Crystal & Space group & Case & Functional & Direction-averaged surface stress (tensile positive) [N/m] \\
\hline
hexagonal ruthenium(VI) oxide (RuO3) & P6_322 & (10-10)-oriented surface, top layer half a layer of O, then RuO2 & r2SCAN & -2.1 \\
cubic argentous fluoride (AgF) & Pm-3m & (111)-oriented surface, top layer half a layer of F, then Ag & r2SCAN & 1.0 \\
Ti3As & P42/n & (100) surface, ending in Ti over As and Ti & r2SCAN & 0.9 \\
orthorhombic Zn3Y2Ge(001) surface & Fmmm & top layer half a layer of Y, then ZnGe & r2SCAN & 1.1 \\
rhombohedral Sn4As3(10-11) surface & R-3m & top layer As, then Sn, Sn, As and Sn & r2SCAN+rVV10 & 0.5 \\
rhombohedral VCu3Te3S(11-20) surface & R3m & top layer CuTe, then CuVTeS & r2SCAN & 0.1 \\
trigonal gadolinium(III) hydride (GdH3) & P-3c1 & (10-10)-oriented surface, top layer GdH3, then H & r2SCAN & 0.3 \\
orthorhombic rubidium orthophosphate (Rb3PO4) & Pnma & (011)-oriented surface, top layer Rb, then Rb and O & r2SCAN & 0.5 \\
cubic GaLa3(111) surface & Pm-3m & top layer GaLa3, then GaLa3 & r2SCAN & 0.6 \\
hexagonal Ni4LaB(10-11) surface & P6/mmm & top layer half a layer of La, then Ni & r2SCAN & 2.1 \\
monoclinic CuZr(001) surface & P2_1/m & top layer Zr, then Cu & r2SCAN & 1.3 \\
InRu2O6 & P-3m1 & (0001) surface, ending in In over 3 O & r2SCAN & 0.0 \\
tetragonal Hg2Mg(001) surface & I4/mmm & top layer Hg, then Mg & r2SCAN & 2.3 \\
rhombohedral chromium sesquiselenide(0001) surface & R-3 & top layer half a layer of Cr, then 3 Se & r2SCAN & 0.5 \\
cubic Rh3SmC(111) surface & Pm-3m & top layer half a layer of C, then SmRh3 & r2SCAN & 2.0 \\
orthorhombic Bi4Ba3Li4(011) surface & Immm & top layer LiBa, then Bi & r2SCAN+rVV10 & 0.5 \\
β′-ZnAg(110) surface & Pm-3m & top layer ZnAg, then ZnAg & r2SCAN & 2.0 \\
tetragonal SnMgCu2Te4(101) surface & I-42m & top layer half a layer of Mg, then Te & r2SCAN+rVV10 & -0.1 \\
trigonal VTa2Ba3O9(01-12) surface & P-3m1 & top layer half a layer of O, then BaTaO & r2SCAN+U & 0.5 \\
triclinic AlBa2S4(010) surface & P-1 & top layer Ba, then Ba and 3 S & r2SCAN+rVV10 & 0.1 \\
orthorhombic Mo3Sc2Si4(001) surface & Pnma & top layer Sc2Mo2, then Si & r2SCAN & 1.6 \\
Heusler SnNi2Mg(100) surface & - & top layer half a layer of Ni, then MgSn & r2SCAN & 0.2 \\
orthorhombic dizinc stannate (Zn2SnO4) & Cmmm & (111)-oriented surface, top layer 2 O, then Zn & r2SCAN & 2.9 \\
tetragonal Ir3Ge(110) surface & I4/mcm & top layer half a layer of Ir, then Ir & r2SCAN & 0.9 \\
tetragonal BeHgSe2(110) surface & I-42d & top layer Se, then HgBe & r2SCAN & 0.4 \\
hexagonal Ni9BaP5(0001) surface & P6_3/mmc & top layer half a layer of Ba, then P & r2SCAN & 0.4 \\
Ga4SnSb2Se & I-42m & (101) surface, ending in half a plane of Sn over Ga & r2SCAN+rVV10 & 1.0 \\
fcc elemental rhodium(111) surface & - & top layer Rh, then Rh & r2SCAN & 2.8 \\
T′-PdLa2O4(101) surface & - & top layer half a layer of O, then La & r2SCAN & 0.1 \\
hexagonal V4GeC2As(0001) surface & P-6m2 & top layer half a layer of As, then V & r2SCAN & 5.4 \\
skutterudite rhodium triphosphide(100) surface & - & top layer half a layer of P, then P and Rh & r2SCAN & 0.9 \\
rhombohedral Ga2La2Te(0001) surface & R-3m & top layer half a layer of Te, then La & r2SCAN+rVV10 & 0.3 \\